Simulation summary

Calculations on C$_{24}$H$_{14}$F$_{12}$N$_{4}$O$_{8}$Rh$_{2}$ (P$\bar{1}$) with r²SCAN+rVV10 yield an average Rh Bader charge of 1.16 e, an average C Bader charge of 0.80 e, an average O Bader charge of -1.14 e, an average N Bader charge of -1.33 e, an average H Bader charge of 0.06 e and an average F Bader charge of -0.67 e. Calculations on Sc$_{2}$ZrRu$_{5}$Si$_{2}$ (P4/mbm) with r²SCAN yield an average Sc Bader charge of 1.64 e, an average Zr Bader charge of 1.50 e, an average Ru Bader charge of -1.24 e and an average Si Bader charge of 0.71 e. With r²SCAN, we obtain for Hf$_{3}$CP (Cmcm) an average Hf Bader charge of 1.41 e, an average C Bader charge of -2.26 e and an average P Bader charge of -1.96 e. With r²SCAN, we obtain for Y3ZnN (Pnma) an average Y Bader charge of 1.51 e, an average Zn Bader charge of -2.46 e and an average N Bader charge of -2.07 e.